Simulation summary

bare Ru(0001) versus amorphous HfO2 with 6.7 OH per nm², initial uptake of HfI4 after the inhibitor 3-hexyne (100 Pa; a layer with a one-molecule gap in each cell wherever it stays), precursor at 10 Pa by transition-state theory on optB88-vdW//r2SCAN+rVV10 (no better than guessing on published processes) (remark: r2SCAN+rVV10 missed its lab check on sticking probabilities; first steps on ideal surfaces, not a film's selectivity; one patch of a glass that a learned potential made; this approach missed its lab check on selectivity; uptake on HfO2 may be too high; uptake on Ru(0001) is rough) => log10 of the Ru(0001)/HfO2 uptake rate ratio at 150 °C -3.9, log10 of the Ru(0001)/HfO2 uptake rate ratio at 250 °C -4.0, log10 of the Ru(0001)/HfO2 uptake rate ratio at 350 °C -4.1